compound & system & theory & atomic-sphere magnetic moment of the Br at t = 16 fs [Bohr magnetons] & atomic-sphere magnetic moment of the Br at t = 34.28 fs [Bohr magnetons] & atomic-sphere magnetic moment of the Br at t = 52.32 fs [Bohr magnetons] & atomic-sphere magnetic moment of the Br at t = 80.14 fs [Bohr magnetons] & atomic-sphere magnetic moment of the Br at t = 111.94 fs [Bohr magnetons] & atomic-sphere magnetic moment of the Br at t = 147.71 fs [Bohr magnetons] \\
\hline
initially bare Si(100), with buckled dimers (p(2×2)), then modified (added Br: 1.7 per nm²) & recoil ejection of Br from the surface, kick along the outward normal to the Br atom, which has 1 Br-Si bond to the surface and is outermost, 1.18 nm² cell at 0 K, one trajectory after a recoil of 4.976 eV & r2SCAN molecular dynamics & 0.00 & 0.00 & 0.00 & 0.00 & 0.41 & 0.42 \\